Computed values

HCHO adsorbed on Mo(110) precovered with 1.1 PhMe per nm² (1.75 nm² surface supercell) was studied in rev-vdW-DF2, where its d_min(C–Mo), adsorbate C to surface Mo equals 2.28 Å, its d_min(H–Mo), adsorbate H to surface Mo equals 2.09 Å, its d_min(O–Mo), adsorbate O to surface Mo equals 2.09 Å, its longest C–H bond in the adsorbed species equals 1.15 Å and its carbon–oxygen bond length in the adsorbate equals 1.44 Å.